First-principles data

KAg2AsCl6 (R-3) by PET-MAD-S 1.6 (machine-learned potential) → minimum optical phonon frequency ω_min at the Γ point (imaginary modes negative) 33.04 cm⁻¹
LaPtSi (I41md) by HSE06 hybrid DFT → density of states N(E) averaged over approximately EF ± 0.2 eV 0.480 states/eV per atom
CoCuAl4 (R-3m) by DFT (PBEsol) → compression modulus 111 GPa
Ge5C (P-6m2) by r2SCAN meta-GGA → minimum optical phonon frequency ω_min at the Γ point (imaginary modes negative) 45.77 cm⁻¹